Computed values

crystal, space group, functional, remark, energy of mixing from ScInO3 and ScGaO3 in the R3c structure [meV/atom]
scandium indium gallium oxide Sc2InGaO6, "R3, no. 146", HSE06, doubtful: it includes the strain energy of another functional's geometry, 12.00